harmonic transition-state theory on rev-vdW-DF2 predicts that (CH3)2NNH2* → CH3N(CH2)NH2* + H* on Mo(110) precovered with 2.9 (CH3)3CN/nm² (in-plane cell area 1.75 nm²) (remark: this method missed its lab check on clean surfaces' barriers; any barrier to entering the layer is left out; may be too fast, as any rise to the separated fragments isn't counted) has a common logarithm of the reaction probability per surface collision from the gas phase at 300 °C, layer blocking not included of -4.1.
optB86b-vdW on r²SCAN geometries predicts that K diffusion via vacancies in RuTi in Pm-3m, #221 (occupying the Ru lattice site, associated with a missing Ru atom) (remark: not checked against measurements; activation energies built on it missed their lab check) has a barrier to long-range 3D migration of 3.96 eV and an energy of the highest solute–vacancy exchange transition state above the lowest-energy solute–vacancy pair of 3.96 eV.